| compound | symmetry | system | method | remark | result |
|---|---|---|---|---|---|
| gas-phase dissociative electron attachment e⁻ + Ge(allyl)Me3 → GeMe3 + allyl⁻ | - | - | CCSD(T)//ωB97X-D3(BJ) | not checked against measurements | thermochemical threshold at 0 K 2.41 eV |
| hydroxylated MgO(111), with 13.1 bridging OH per nm² | - | band of the bend of OH bonded to three Mg (the 2nd highest in wavenumber of 4 such; one mode per cell) at the reacting site after the step O-H* + Hf(NMe2)4 → O-Hf(NMe2)3* + HNMe2, 0.9 nm² cell | GGA-PBEsol | not checked against measurements; the product may have lower forms | out-of-plane IR intensity per cell 0.0 km/mol |
| t-phase ZrO2 (space group P42/nmc) with 6.25 cation% Y and 3.12 cation% W | - | stress-free, one quasi-random Zr29Y2WO64 cell | r2SCAN+rVV10 | this method missed its lab check | energy relative to the polar o-phase (Pca2_1) 7.8 meV per formula unit |
| shorted FeCAP made of (001)-oriented Pca21 Hf0.5Zr0.5O2 and Ru(0001) electrodes | - | 8 cation planes thick, ordered alloy, hcp Ru strained to fit the film, abrupt single-domain model, polarization counted from cubic fluorite, polarized from bottom to top, with one O moved from the film's outermost layer into the electrode at the bottom interface, one per 79 Å², neutral cell | r2SCAN+rVV10 | this method missed its lab check; the electrode is strained by up to 5.9% | O transfer energy from the film into the electrode 3.85 eV |
| polar o-HfO2 with 6.25% of the cations replaced by Li and 4.69% of the O sites left vacant as compensation | - | stress-free, one quasi-random Hf30Li2O61 cell, single domain, axis 1 the long one and 3 along the polarization as counted from fluorite | r2SCAN+rVV10 | not checked against measurements | e33 -0.46 C/m2; e31 0.59 C/m2; e32 -1.18 C/m2; e15 0.34 C/m2; e24 0.87 C/m2 |
| fluorinated monoclinic HfO2(001), with 7.6 bridging F per nm², then modified (added HF: 0.9 per nm²) | - | recoil ejection of HfF3 from the surface, kick along the outward normal to the group HfF3 as a whole with ligands that it shared with its neighbours, which has 4 Hf-O and 2 F-Hf bonds to the surface and whose Hf lies 1.74 Å below the highest atom, 1.06 nm² cell at 0 K | r²SCAN | - | average Bader charge on the bonded O neighbours prior to recoil -1.33 e |
| TaC | Fm-3m | Fe migration by the interstitial mechanism | PBEsol on r2SCAN geometries | not checked against measurements | 3D migration barrier 2.12 eV; highest saddle-point energy along the Fe diffusion path relative to bulk Fe 7.22 eV |
| α-cristobalite SiO2(101) surface with 4.9 single silanol groups per nm² | - | band of the O-H stretch of weakly hydrogen-bonded OH bonded to Si (the higher in wavenumber of 2 such; 2 modes per cell) at the reacting site before the step O-H* + HfCp(NMe2)3 → O-Hf(NMe2)3* + CpH, 1.6 nm² cell | r2SCAN+rVV10 | - | average length of the stretching bonds 0.964 angstrom; Cartesian force constant of the bonded pair projected onto the bond axis 48.9 eV/Å²; hydrogen-bonded H···O separation 2.55 angstrom |
| niobium disilicide | P6_222 | vacancy-mediated silicon self-diffusion, self-diffusion | r²SCAN | not checked against measurements; activation energies built on it missed their lab check | activation energy for migration within the (001) plane 0.65 eV; E_m (3D), upper bound 0.86 eV |
| the aqueous reaction HOCl + SiH4 → HCl + SiH3(OH) | - | undissociated molecules at 1 mol/L in pure water, no explicit solvent | PBE0-D3(BJ)/SMD//B3LYP-D4 | checked against only a few measurements | Δ_rG(25 °C) -322.7 kJ/mol |
| La-for-Ti substitution in amorphous Ti35Al15N50 | - | mean over sites | RPBE on r2SCAN geometries | not checked against measurements; a learned potential made the glass; only 1 site gave a value; sites were chosen for an easy hop of the host's atom | binding energy to a neighboring Ti vacancy (positive = attractive) 1.71 eV; ΔE‡ for the hop into a neighboring Ti vacancy 0.43 eV |
| aluminum nitride | - | complex of a germanium dopant on an aluminum site and a zirconium dopant on an aluminum site, charge +1, spin 1/2, about Cs symmetry, nucleus: N with 3 Al at 1.84 to 1.88 Å and 1 Zr at 2.14 Å, 2.14 Å from the atom with the most spin | PBEsol on HSE06 geometries | this charge is never the stable one | isotropic part of the nitrogen-14 hyperfine tensor 1.91 MHz; nitrogen-14 anisotropic hyperfine parameter (A∥ − a)/2 1.92 MHz; ¹⁴N nuclear quadrupole coupling constant -0.49 MHz; Voronoi spin population of the atom 0.052 electrons |
| clean (110) face of GaSb | - | neutral Si atom on Ga's site, 1.58 nm² cell | r2SCAN+rVV10 | this method missed its lab check | energy change on moving the atom from the sixth layer to the top layer -0.71 eV; segregation energy from the sixth atomic layer to the second atomic layer, negative if favourable -0.33 eV; segregation energy from the sixth atomic layer to the third atomic layer, negative if favourable -0.25 eV; ΔE(6→4), negative when favorable -0.14 eV |
| rearranged fluorinated (0001) surface of hexagonal La2O3, with F, after O → 2 F exchange at 1.7 O per nm² | - | reaction O(surface) + F2(g) → 2 F(surface) + 1/2 O2(g), 1.20 nm² cell | RPBE//r2SCAN+rVV10 | not checked against measurements | average reaction energy from zero to this coverage -4.49 eV |
| beta-Si3N4 (0001) (clean surface) | - | C atom (bonded to 2 H, O and C; C-O 1.41 Å, C-C 1.51 Å; one of 2 alike) of intact adsorbed Si(OEt)4, coverage 0.67 per nm² | HSE06 ΔSCF on r2SCAN+rVV10 geometries | its lab check passed, but had no case like this; the surface is metastable, as it has a lower form; partly dissociated, with a bond stretched by over 18% | E_B(C 1s) (adsorbate-free surface E_vac = 0, calibrated to one experimental line) 292.50 eV |
| an O vacancy with added 2 F near the interface of amorphous HfO2 on amorphous SiO2 | - | 2.0 Å into the amorphous HfO2 from interface 1 | HSE | one site in one model; a metastable level; involves a charge at which the stack's own anions bond to each other; this method missed its lab check | ε(+2/+1) − E_VBM, a-HfO2 1.60 eV |
| non-crystalline In-Ga oxide of metal composition In:Ga = 1:1 | - | In atom (bonded to 5 O; 3.31 Å from the defect) at an O vacancy with one H 3.7 Å away (charge -1; as H on metal; the missing O was bonded to 1 In and 2 Ga; the metals nearest to the vacant site are In at 1.5 Å, In at 2.0 Å, In at 2.4 Å, In at 3.3 Å and Ga at 3.3 Å) | HSE06 on r2SCAN geometries | such values missed their lab check, which had only other elements; a learned potential made the glass; it may ionize in a larger cell; metals trap two of the electrons, and in HSE06 such forms are almost never as stable as charge +1; the sign means little, as η is near 1 | QCC C_Q for In-115 97 MHz |
| reaction Ru(acac)2(CO)2* → Ru(acac)2(CO)* + CO* on Al/Ru-terminated RuAl(110) | - | acac: acetylacetonate | rev-vdW-DF2 | this method puts whole depositions too far uphill | reaction energy relative to isolated adsorbed species, without coadsorbate interactions -1.42 eV |
| H interstitial near the amorphous Al2O3/bixbyite In2O3(001) interface | - | 2.3 Å into the bixbyite In2O3 from interface 1, bonded to 1 O at charge +1, bonded to 2 In at charge -1 | HSE | one site in one model; shallow levels aren't counted | stable charge state across the band gap of bixbyite In2O3 1 e |
| a single W adatom on one layer of pseudomorphic Ru on Mo(110) | - | - | GGA-PBEsol | the same calculation in r2SCAN+rVV10 missed its lab check on metal adatoms; probably depends on the cell's size; the added element's arrangement is assumed | adsorption energy relative to the free atom (negative = bound) -7.881 eV |
| hydroxylated α-Al2O3(1-102), with 4.1 terminal OH and 4.1 bridging OH per nm² | - | etch step *Al + *OH + HF(g) → *Al-F + H2O(g) (HF turning OH into H2O), 1.22 nm² cell | rev-vdW-DF2//r2SCAN+rVV10 | not checked against measurements; a better way to the gas may need less; no saddle was found | ΔE_overall (maximum of later-state minus earlier-state energy, incl. desorption) 1.65 eV |
| adsorbed AlI3 on a NiAl(110) surface terminated by aluminum and nickel and already carrying 2.4 acetylacetonate ligands per square nanometer | - | 1.64 nm² cell, acac: acetylacetonate | r2SCAN+rVV10//rev-vdW-DF2 | the same calculation in rev-vdW-DF2 missed its lab check on clean surfaces; it may split as it lands; the clean surface's cell may differ in width | change in adsorbate binding energy from the clean surface (positive = weakened, negative = strengthened) 0.49 eV |
| interstitial O near the interface of amorphous ZrO2 on amorphous SiO2 | - | 0.6 Å into the amorphous ZrO2 from interface 1, bonded to 2 O at charge +2, bonded to 2 Si + 1 Zr at charge -2 | HSE | one site in one model; the defect moves or rebonds away from this site; its depth differs with its charge | net spin magnetic moment in charge state -2 0.00 μ_B; d_min of the O atom (bond to Si, q = -2) 1.607 angstrom; IAO charge of the O atom, charge state -2 -0.88 e |
| Sn4 adsorbed on single-layer 1T-PtSe2 | - | lowest form found, unreacted with the surface | HSE06+D3(BJ)//r2SCAN+rVV10 | the same calculation in r2SCAN+rVV10 missed its lab check; the program warned about an electronic state | −E_form per atom of the adsorbed cluster, relative to isolated adatoms (positive = stable) 1.09 eV; cohesive energy per atom of the adsorbed cluster, including its bonding to the surface, vs. free atoms (positive = bound) 2.76 eV; fragmentation energy, N → 2 + 2 atoms, both fragments adsorbed 1.88 eV |
| ligand detachment step from IrO(chd)* to chd* + IrO* at the Ir(100) surface | - | chd: 1,3-cyclohexadiene | rev-vdW-DF2 | this method puts whole depositions too far uphill | reaction energy relative to isolated adsorbed species, without coadsorbate interactions -1.20 eV |
| the gas-phase protolysis BHBr2 + H2 → BH2Br + HBr | - | - | ωB97M-V//ωB97X-D3(BJ) | this method missed its lab check on activation energies | 298 K activation enthalpy for the singlet channel measured from the separated-reactant asymptote 118.9 kJ/mol |
| bare ruthenium (0001) substrate | - | band of the symmetric W-F stretch of F bonded to W (one mode per cell) at the reacting site after the step WF5* → WF4* + F* (earlier: WF6 dissociates at its bond to F), 1.0 nm² cell | rev-vdW-DF2 | not checked against measurements; the product may have lower forms | out-of-plane IR intensity per cell 53 km/mol |
| non-crystalline Ga-Zn oxide of metal composition Ga:Zn = 5:1 | - | O atom (bonded to 3 Ga; 3.74 Å from the defect) at interstitial H (charge +1; as a hydroxyl; nearest metals Ga at 2.3 Å, Ga at 2.3 Å, Ga at 2.5 Å, Ga at 3.3 Å and Ga at 3.3 Å) | LAK on r2SCAN geometries | such values missed their lab check; a learned potential made the glass | ¹⁷O quadrupole coupling C_Q (eQV_zz/h) 4.89 MHz |
| formation of SiH2ClSiHI2 from SiH2I2 and SiHCl via gas-phase insertion | - | - | r2SCAN-D4//ωB97X-D3(BJ) | - | ΔH_r(T = 298 K) -211.8 kJ/mol |
| monolayer of MoS2, then modified (added H: 8.6 per nm²) | - | recoil ejection of H2S from the surface, kick along the outward normal to the group H2S as a whole, which has 1 S-Mo bond to the surface and whose S lies 0.66 Å below the highest atom, 1.40 nm² cell at 0 K | RPBE on r2SCAN geometries | not checked against measurements | frozen-geometry removal energy E_rem of neutral H2S -0.21 eV |
| amorphous organosilicate dielectric (SiCOH) with a CH2 bridge fraction of 0.25 (model composition Si32C16O48H32) | - | reaction Si-C + HBr → Si-Br + H-C of one molecule with one Si-C bond, at one 1.84 Å bond picked as typical, with the attacked Si bonded to 3 O and 1 C, and the leaving C to 2 H and 2 Si at angles of 110°, 110° and 110° to the bond, in the product | r2SCAN+rVV10 | the glass is a bond-switching model | Si···C separation of the attacked centre and the leaving atom 3.59 angstrom; r(Si_attacked–Br_molecule) 2.25 angstrom; interatomic distance between the reacting molecule's Br and the migrating H 3.23 angstrom; distance d(C–H) between the leaving and transferred atoms 1.10 angstrom |
| tantalum | P4_2/mnm | diffusion of interstitial rhodium | PBEsol on r2SCAN geometries | the same calculation in r2SCAN missed its lab check | height of the highest saddle point above the substitutional configuration of the diffusing atom 4.45 eV |